First-principles data

Q: What does rev-vdW-DF2 give for Ir3MnO8 [R-3m] (under uniaxial strain of -1% in the [11-20] direction)?
A: The computed VBM–CBM gap is 0.00 eV.